First-principles data

Task: estimate the r2SCAN result for an O atom (bonded to 1 In, 1 Ga and 1 Zn; 3.00 Å from the defect) at interstitial H (charge -1; as a hydroxyl; nearest metals Ga at 2.4 Å, Zn at 2.6 Å, In at 2.7 Å, In at 2.7 Å and Zn at 3.0 Å) in amorphous In-Ga-Zn oxide (In:Ga:Zn = 1:3:6) (remark: such values missed their lab check; a learned potential made the glass; metals trap two of the electrons, and in HSE06 such forms are almost never as stable as charge +1).
Answer: oxygen-17 quadrupolar coupling C_Q 2.41 MHz and asymmetry parameter η of the electric field gradient tensor 0.67

Q: What does LDA give for the polar Pca2₁ phase of HfO<sub>2</sub> with 6.25 cat.% Al and 6.25 cat.% Nb (fully relaxed at zero stress, one Hf<sub>28</sub>Al<sub>2</sub>Nb<sub>2</sub>O<sub>64</sub> special quasirandom structure, uniform switching path that exchanges the polar and spacer layers) (remark: not checked against measurements)?
A: The ΔE<sub>sw</sub> (switching barrier) is 91.8 meV per formula unit, the total energy change on polarization reversal with the dopant configuration frozen is 9.2 meV per formula unit and the c-axis spontaneous polarization, half the polarization change on switching is 53.3 μC cm⁻².